Calculated properties

Calculations on the gold-lithium pair (Au$_\text{Si}$–Li$_\text{i}$) in Si (charge 0, spin 1, about C3v symmetry, nucleus: Si with 4 Si at 2.33 to 2.35 Å, 6.11 Å from the atom with the most spin, mean of 3 alike) with HSE06 (remark: the ground state is unsure; the isotropic part lacks core polarization) yield a ²⁹Si A-tensor principal component of least magnitude of -4.51 MHz, a ²⁹Si principal hyperfine coupling constant (intermediate in magnitude) of -4.66 MHz and a silicon-29 hyperfine interaction along the principal axis of strongest coupling of -9.52 MHz. With HSE06, we obtain for the silicon-silicon pair (Si$_\text{N}$–Si$_\text{N}$) in β-Si$_3$N$_4$ (charge -1, spin 1/2, on the N site with 3 Si at a mean 1.73 Å and the N site with 3 Si at a mean 1.73 Å, about C1 symmetry, nucleus: Si with 4 Si at 2.17 to 2.25 Å, part of the defect, 3.31 Å from the atom with the most spin) (remark: this charge is never the stable one; the isotropic part lacks core polarization) a ²⁹Si A-tensor principal component of least magnitude of 2.85 MHz, a ²⁹Si principal hyperfine coupling constant (intermediate in magnitude) of 3.61 MHz and a silicon-29 hyperfine interaction along the principal axis of strongest coupling of 4.15 MHz. Calculations on Cl on C's site next to P on Si's site in 4H-SiC (P63mc) (4H polytype, charge -1, spin 1/2, on the hexagonal site of C and the quasi-cubic site of Si, about C1 symmetry, nucleus: Si with 4 C at 1.88 to 1.89 Å, 2.68 Å from the atom with the most spin) with HSE06 (remark: the isotropic part lacks core polarization) yield a ²⁹Si A-tensor principal component of least magnitude of -23.7 MHz, a ²⁹Si principal hyperfine coupling constant (intermediate in magnitude) of -23.9 MHz and a silicon-29 hyperfine interaction along the principal axis of strongest coupling of -28.2 MHz. With HSE06, we obtain for gold on the silicon site in zinc-blende Si$_{0.5}$Ge$_{0.5}$ (an ordered alloy, charge +1, spin 1, about C1 symmetry, nucleus: Si with 4 Ge at 2.38 to 2.41 Å, 3.96 Å from the atom with the most spin, mean of 2 alike) (remark: the ground state is unsure; the isotropic part lacks core polarization) a ²⁹Si A-tensor principal component of least magnitude of -2.42 MHz, a ²⁹Si principal hyperfine coupling constant (intermediate in magnitude) of -2.82 MHz and a silicon-29 hyperfine interaction along the principal axis of strongest coupling of -9.22 MHz. Calculations on the fluorine-fluorine pair (F$_\text{O}$–F$_\text{O}$) in tetragonal ZrSiO$_4$ (I4$_1$/amd, No. 141) (charge +1, spin 1/2, about C2 symmetry, nucleus: Si with 4 O at 1.61 to 1.63 Å, 3.6 Å from the atom with the most spin, mean of 2 alike) with HSE06 (remark: this charge is never the stable one; the isotropic part lacks core polarization) yield a ²⁹Si A-tensor principal component of least magnitude of 0.51 MHz, a ²⁹Si principal hyperfine coupling constant (intermediate in magnitude) of -0.85 MHz and a silicon-29 hyperfine interaction along the principal axis of strongest coupling of 1.31 MHz. With HSE06, we obtain for the silicon-zirconium pair (Si$_\text{Y}$–Zr$_\text{Y}$) in cubic Y$_2$O$_3$ (charge +1, spin 1/2, on the Y site with 6 O at a mean 2.28 Å and the Y site with 6 O at a mean 2.28 Å, about C1 symmetry, nucleus: Si with 4 O at 1.66 to 1.69 Å, part of the defect, 3.84 Å from the atom with the most spin) (remark: this charge is never the stable one; the isotropic part lacks core polarization) a ²⁹Si A-tensor principal component of least magnitude of -20.8 MHz, a ²⁹Si principal hyperfine coupling constant (intermediate in magnitude) of -21.0 MHz and a silicon-29 hyperfine interaction along the principal axis of strongest coupling of -23.5 MHz. With HSE06, we obtain for the fluorine-sulfur pair (F$_\text{O}$–S$_\text{O}$) in α-quartz SiO$_2$ (charge 0, spin 1/2, about C1 symmetry, nucleus: Si with 2 O at 1.62 to 1.64 Å and 1 S at 2.11 Å, with the most spin) (remark: this charge is never the stable one; the isotropic part lacks core polarization) a ²⁹Si A-tensor principal component of least magnitude of -1001 MHz, a ²⁹Si principal hyperfine coupling constant (intermediate in magnitude) of -1003 MHz and a silicon-29 hyperfine interaction along the principal axis of strongest coupling of -1181 MHz.